{"formula": "reaction Sc(N(CH3)2)* + H* → Sc* + HN(CH3)2* on Al/Sc-terminated Al3Sc(111)", "xc": "RPBE//rev-vdW-DF2", "remark": "the saddle is only one stage's, and another may be higher; DFT didn't follow the whole path", "activation barrier from reactants adsorbed at infinite separation [eV]": 1.00}